Computed values

crystal  symmetry  system  functional  remark  result
trigonal Fe$_3$Al$_2$Si (iron aluminum silicide)  P-3m1  -  BEEF-vdW  doubtful: the run may have ended in a false, metastable or unconverged electronic or spin state  DOS within ~0.4 eV of E$_F$ 0.999 states/eV per atom; largest local spin magnetic moment μ$_{spin}$ 0.001 Bohr magnetons
hexagonal intermetallic BaNi$_2$Al$_9$  P6/mmm  Zn$_{Ni}$, 1 of 4 replaced  DFT (PBEsol)  -  DOS within ~0.4 eV of E$_F$ 0.408 states/eV per atom
AgCu2GaS4  I-42m  Cl substituting for S, 1 in 16  r2SCAN meta-GGA  -  DOS within ~0.4 eV of E$_F$ 0.589 states/eV per atom
TaW3N4  C2  -  TM  -  DOS within ~0.4 eV of E$_F$ 0.355 states/eV per atom
ZrPd14Bi  P4/mmm  -  r2SCAN+D3(BJ)+SOC  -  DOS within ~0.4 eV of E$_F$ 0.934 states/eV per atom
trigonal TaPt$_3$Se$_8$ (tantalum platinum selenide)  P-3m1  V$_{Pt}^{0}$ (site 1 of 2), 36-atom simulation cell  r2SCAN+D3(BJ)  -  DOS within ~0.4 eV of E$_F$ 0.426 states/eV per atom
cubic Zr$_3$V$_3$C (zirconium vanadium carbide)  Fd-3m  Bi$_{V}$ (site 2 of 2), 1 of 12 replaced  r2SCAN+D3(BJ)  -  DOS within ~0.4 eV of E$_F$ 1.124 states/eV per atom
triclinic TaWMo$_4$P$_6$ (tantalum tungsten molybdenum phosphide)  P1  -  DFT (PBEsol)  -  DOS within ~0.4 eV of E$_F$ 0.433 states/eV per atom